- Ba2AuP (space group No. 166): r2SCAN+rVV10 electron density-of-states effective mass 0.73 m_0, Nc at 300 K 1.6e+19 per cm³, energy separation to the next conduction band 0.93 eV, effective mass of a hole (m*h) 4.8 m_0, density-of-states mass md* for holes 17 m_0, valence band effective density of states Nv at 300 K 1.7e+21 per cm³
- MnCo2Zn (space group No. 123): r²SCAN interband ε2 at 0.5 eV 78, interband ε2 at 0.75 eV 44, interband ε2 at 1 eV 30, interband ε2 at 1.25 eV 24, interband ε2 at 1.5 eV 22, interband ε2 at 2 eV 21
- Ba2SrAg3O6 (space group P4/mmm): r²SCAN CIELAB lightness L* 42, a* 11, yellowness (b*) 0.00, C* value in CIELAB color space 11
- ordered NaSn0.5Ge0.5Se2 (space group No. 31): r2SCAN+rVV10 hull distance 56 meV/atom, cohesive energy (E_coh) 3.32 eV atom⁻¹, volumetric mass density 4.07 g/cc, heat of formation with spin-orbit effects included -0.739 eV atom⁻¹
- Sc3InSe (space group No. 11): r²SCAN (remark: metallic, and in good metals electrons carry most of the heat) bulk/shear modulus ratio 2.03, longitudinal sound velocity 4.95 km s⁻¹, vt 2.70 km s⁻¹, average acoustic velocity 3.01 km s⁻¹, characteristic Debye temperature Θ 319 K, minimum lattice thermal conductivity 0.73 W/m-K
- Ba3InBi3 (space group No. 64): r2SCAN+rVV10 shifted to the HSE06 gap calculated E_onset − Eg 0.38 eV, photon energy at which the direct absorption coefficient reaches 10 μm⁻¹ 1.49 eV, 589 nm absorption coefficient due to k-conserving transitions 29 per μm, theoretical maximum power conversion efficiency of a 0.5 μm thick solar cell from direct absorption 10.4 %
- UAl3C3 (space group No. 194): r²SCAN formation energy per atom -0.3 eV atom⁻¹
- Ti2VO2(PO4)2 (space group No. 14): r2SCAN+U P–O nearest-neighbor distance 1.52 Å, Ti–O nearest-neighbor distance 1.76 Å, V–O nearest-neighbor distance 2.08 Å
- NbPdAs2 (space group No. 62): r²SCAN n(Nb 4d) per atom summed over filled states 4.4, occupied Nb 4d band centre relative to EF -3.16 eV, n(Pd 4d) per atom summed over filled states 9.1, occupied Pd 4d band centre relative to EF -3.78 eV, n(As 4s) per atom summed over filled states 1.6, occupied As 4s band centre relative to EF -11.96 eV
- Cs2Rb4BiSb (space group No. 187): r2SCAN+rVV10 shifted to the HSE06 gap calculated E_onset − Eg 0.21 eV, photon energy at which the direct absorption coefficient reaches 10 μm⁻¹ 1.58 eV, 589 nm absorption coefficient due to k-conserving transitions 21 per μm, theoretical maximum power conversion efficiency of a 0.5 μm thick solar cell from direct absorption 7.5 %
- Ba3AlP3 (space group No. 64): r2SCAN+rVV10 shifted to the HSE06 gap na(589 nm) 3.52, b-axis refractive index at 589 nm 3.26, refractive index at 589 nm for light polarized along c 3.13
- CdB3O3(OH)5·H2O (space group No. 2): r2SCAN+rVV10 atomic volume 8 Å³ per atom
- CsCuRhCl6 (space group C2): r2SCAN+rVV10 formation energy per atom -1.2 eV atom⁻¹
- Ba2ZrSe4 (space group No. 139): r2SCAN+rVV10 elastic stiffness C11 111 GPa, elastic stiffness C12 22.3 GPa, elastic stiffness C13 27.8 GPa, elastic stiffness C33 102 GPa, elastic stiffness C44 18.3 GPa, elastic stiffness C66 20.6 GPa
- C22H34CoN2O20Zn (space group P-1): r2SCAN+U+rVV10 shifted to the HSE06 gap static refractive index n(0) 1.69, ion-clamped dielectric constant 2.84, refractive index at a wavelength of 589 nm 1.72, birefringence in the long-wavelength limit 0.268, birefringence at 589 nm 0.300, Abbe no. 28
- C10H21NO3 (space group No. 4): r2SCAN+rVV10 m*h,b 43 m_0, hole effective mass at 10° from [101] 48 m_0